Simulation summary

bare β-Mo2N(001), reaction SiMe3(NMe2) → SiMe3* + NMe2* (SiMe3(NMe2) = (dimethylamino)trimethylsilane), simulation cell cross-section 1.44 nm²; RPBE//r2SCAN+rVV10 (remark: not checked against measurements; its electronic state is in doubt; r2SCAN+rVV10's magnetism here may be an artefact; the path was followed in a higher electronic state; the slab has a lower form); reaction energy from the separated reactants to the adsorbed products: 1.00 eV
Mo (110), bare, reaction MoO2Cl2 → MoO2Cl2* (between the inhibitors) at a full inhibitor layer of CF3C2H4SH (bound by CF3C2H4SH → C3H4SF3* + ½ H2; 5.9 per nm²), less one molecule per cell,, simulation cell cross-section 1.54 nm²; r2SCAN+rVV10 (remark: not checked against measurements; the reference layer relaxed to a lower form); reaction energy from the separated reactants to the adsorbed products: -2.92 eV
hydroxylated monoclinic ZrO2(-111), with 4.5 bridging OH per nm², carrying the product of O-H* + MoO2Br2 → O-MoO2Br* + HBr, H2 adsorbed, 1.33 nm² cell, gas at 10 Pa; transition-state theory on rev-vdW-DF2//r2SCAN+rVV10 (remark: not checked against measurements); log10 θ$_{eq}$ of the intact molecule at 250 °C, neglecting reactions: -8.2
bare Co(0001), reaction MoCl5 → MoCl5* (between the inhibitors) at a full inhibitor layer of ethanol (bound by EtOH → C2H5O* + ½ H2; 5.4 per nm²), 1.47 nm² cell, gas at 10 Pa; transition-state theory on r2SCAN+rVV10 (remark: not checked against measurements; from a constrained structure, not a true saddle; the adsorbed precursor is ionized, so this holds only at about one per cell; the inhibitors move aside, over an unknown barrier; the top may be a constrained point on the way into the layer; with estimated vibrations); Arrhenius activation energy at 400 °C, relative to the adsorbed state: 0.45 eV; lg(A/s⁻¹) for the forward reaction of the adsorbed reactant, T = 400 °C: 12.2; log10(k/s⁻¹) from the adsorbed state at 400 °C: 8.8; log10 of the one-way (forward) rate per site in s⁻¹ at 400 °C, with no reverse reaction: 4.1
amorphous Si3N4 with 4.3 NH2 and 4.3 NH per nm², carrying the product of N-H* + Ru(cymene)(chd) → N-Ru(cymene)(chd·H)*, reaction Ru(cymene)(chd·H)* + H2 → Ru(chd·H)(H2)* + cymene (with the co-reactant's H-H bond parted), simulation cell cross-section 1.16 nm²; ωB97M-V//r2SCAN+rVV10 (remark: not checked against measurements; its edge-sharing tetrahedra may be unusually reactive; one patch of a glass that a learned potential made; the reference surface relaxed to a lower form; the slab has a lower form; the surface rearranged as it relaxed); reaction energy from the separated reactants to the adsorbed products: -0.51 eV; energy of the separated products relative to the separated reactants: 0.38 eV; desorption energy of the gaseous by-product: 0.89 eV
non-crystalline HfO$_{2}$ with 6.7 surface OH groups per square nanometer, reaction O-H* + SiH3(nBu) → O-SiH2(nBu)* + H2 (SiH3(nBu) = butylsilane), simulation cell cross-section 1.19 nm²; HSE06-D3(BJ)//r2SCAN+rVV10 (remark: not checked against measurements; one patch of a glass that a learned potential made); reaction energy from the separated reactants to the adsorbed products: -1.49 eV; energy of the separated products relative to the separated reactants: -1.38 eV; reaction energy including product desorption, relative to the separated reactants, with the surface annealed: -1.54 eV; desorption energy of the gaseous by-product: 0.10 eV
amorphous Al$_{2}$O$_{3}$ carrying chemisorbed O-Ru(EtCp)* (from Ru(EtCp)(NC4H4) + O-H*, pyrrole eliminated), 7.2 OH per nm², reaction Ru(EtCp)* + H2 → RuH* + EtCpH, 1.11 nm² surface unit cell, gas-phase pressure of 10 Pa; transition-state theory on ωB97M-V//r2SCAN+rVV10 (remark: not checked against measurements; from a constrained structure, not a true saddle; one patch of a glass that a learned potential made; the precursor's own reaction is doubtful; the reference surface relaxed to a lower form; the slab has a lower form; with estimated vibrations); log10(k/s⁻¹) from the adsorbed state at 250 °C: 3.7
Cu (111), bare, reaction [C4H3S]* + HfCp(NMe2)3 → NMe2* + [C4H3S]Hf(C5H5)(NMe2)2* (HfCp(NMe2)3 = (cyclopentadienyl)tris(dimethylamido)hafnium) at a full inhibitor layer of thiophene (bound by thiophene → C4H3S* + ½ H2; 4.7 per nm²), 1.48 nm² surface unit cell, gas-phase pressure of 10 Pa; transition-state theory on optB88-vdW//r2SCAN+rVV10 (remark: not checked against measurements; a structure isn't fully relaxed; from a constrained structure, not a true saddle; with estimated vibrations); log10(k/s⁻¹) from the adsorbed state at 250 °C: -23.2